Simulation summary

With r2SCAN, we obtain for Mg₄STe₂Se in No. 6 an electron effective mass m* of 0.25 m_e.